Simulation summary

Compound; Space group; System; Theory; Result; lab value
MnNF; Pmn2_1; -; GGA-PBEsol; "length of lattice vector a 2.855 Å; lattice constant b 9.616 Å; lattice parameter c 4.597 Å; mass per unit volume 4.629 g cm⁻³; average nearest-neighbor distance ⟨d_NN⟩ 1.844 Å; d_min(F–first shell) 1.942 Å"; -
marshite (copper(I) iodide); -; at 4 GPa; GGA-PBE; "length of lattice vector a 5.915 Å; mass per unit volume 6.113 g cm⁻³; average nearest-neighbor distance ⟨d_NN⟩ 2.561 Å; d_min(I–first shell) 2.561 Å; first-shell I bond distance (max.) 2.561 Å; volumetric change -7.906 %"; "CuI (F-43m) at ambient pressure: density = 5.653 g/cm³ (288 K); CuI (zincblende, F-43m) at ambient pressure: a = 6.05 Å (298 K)"
VSnSe4; P-3m1; -; PBE+D3(BJ); "length of lattice vector a 3.648 Å; lattice parameter c 11.65 Å; mass per unit volume 6.004 g cm⁻³; average nearest-neighbor distance ⟨d_NN⟩ 2.612 Å"; -
cubic strontium titanate; Pm-3m; -; GGA-PBE; "length of lattice vector a 3.941 Å; mass per unit volume 4.977 g cm⁻³; average nearest-neighbor distance ⟨d_NN⟩ 2.134 Å; d_min(Sr–first shell) 2.787 Å; first-shell Sr bond distance (max.) 2.787 Å"; a = 3.9 Å (cubic), density = 5.13 g/cm³ (specific gravity)
tungsten disulfide; P6_3/mmc; -0.8% biaxial strain in the (0001) plane; PBE+D3(BJ); "length of lattice vector a 3.129 Å; lattice parameter c 12.16 Å; mass per unit volume 7.987 g cm⁻³; average nearest-neighbor distance ⟨d_NN⟩ 2.402 Å; d_min(S–first shell) 2.402 Å; first-shell S bond distance (max.) 2.402 Å"; "unstrained WS2 (P63/mmc): density = 7.51 g/cm³; unstrained WS2 (hexagonal P63/mmc): a = 3.164, c = 12.35 Å"
tin monoxide; -; nanosheet; GGA-PBE; "length of lattice vector a 3.850 Å; average nearest-neighbor distance ⟨d_NN⟩ 2.257 Å; thickness d from the bottommost to the topmost atom 2.359 Å"; -
La2Cu2Cr3O10; I4/mmm; -; PBE+U; "length of lattice vector a 3.916 Å; lattice parameter c 25.46 Å"; -
BST50; P4mm; -; GGA-PBE; "length of lattice vector a 3.968 Å; lattice parameter c 8.166 Å; mass per unit volume 5.381 g cm⁻³; average nearest-neighbor distance ⟨d_NN⟩ 2.084 Å"; -